Computed values

[r2SCAN molecular dynamics] β-Si3N4(0001) with 6.0 Cl and 6.0 NH per nm², recoil ejection of H from the surface, kick along the outward normal to the H atom, which has 1 H-N bond to the surface and lies 1.01 Å below the highest atom, 1.50 nm² cell at 0 K, one trajectory after a recoil of 5.4 eV: normal component of the H kinetic energy after 1.81 fs = 3.29 eV, normal component of the H kinetic energy after 4.44 fs = 1.03 eV, normal component of the H kinetic energy after 10.61 fs = 0.15 eV, normal component of the H kinetic energy after 20.3 fs = 0.15 eV, normal component of the H kinetic energy after 28.58 fs = 0.22 eV, normal component of the H kinetic energy after 36.31 fs = 0.26 eV
[r2SCAN molecular dynamics] H-covered Si(111) (one H on each first-layer Si) after incorporating 2.6 HF units per nm² of surface, recoil ejection of H from the surface, 3.88 eV H recoil perpendicular to and away from the surface, site 1.44 Å below the outermost atom, 1 H–Si surface bond, cell area 1.15 nm², 0 K, one run: normal component of the H kinetic energy after 2.07 fs = 2.82 eV, normal component of the H kinetic energy after 4.73 fs = 1.36 eV, normal component of the H kinetic energy after 8.63 fs = 0.59 eV, normal component of the H kinetic energy after 14.07 fs = 0.29 eV
[r2SCAN molecular dynamics] copper (111) (clean starting surface, added hydrogen coverage 18.2 nm⁻²), recoil ejection of H from the surface, T = 0 K, cell area A = 0.66 nm², E_recoil = 2.491 eV, outward and ⊥ surface, outermost H bound to 3 substrate Cu atoms, single trajectory: normal component of the H kinetic energy after 2.55 fs = 1.95 eV, normal component of the H kinetic energy after 5.75 fs = 0.94 eV, normal component of the H kinetic energy after 10.77 fs = 0.36 eV, normal component of the H kinetic energy after 16.95 fs = 0.20 eV
[r2SCAN molecular dynamics] α-cristobalite SiO2(101) with 4.9 Si-CH3 per nm², recoil ejection of H from the surface, kick along the outward normal to the H atom, which has 1 H-C bond to the surface and is outermost, 1.63 nm² cell at 0 K, one trajectory after a recoil of 5.198 eV: normal component of the H kinetic energy after 1.79 fs = 3.74 eV, normal component of the H kinetic energy after 4.1 fs = 1.63 eV, normal component of the H kinetic energy after 7.65 fs = 0.48 eV, normal component of the H kinetic energy after 16.76 fs = 0.06 eV, normal component of the H kinetic energy after 32.46 fs = 0.06 eV